Calculated properties

bare monoclinic HfO2(-111), surface Hf atom (bonded to H and 6 O; 1.3 Å below the adsorbate-free surface's top heavy atom) beside reacted SiH3(NiPr2) (split into C6H16NSi (on O) and H (on Hf)), coverage 0.76 per nm² by HSE06 ΔSCF on r²SCAN+rVV10 geometries (remark: its lab check passed, but had no case like this; its calibration, in a metal, may not carry over; other products may be lower; less sure for a transition metal in a compound) → Hf 4f7/2 XPS peak position on a binding-energy scale zeroed at the adsorbate-free surface's vacuum level and calibrated with one measured line 21.25 eV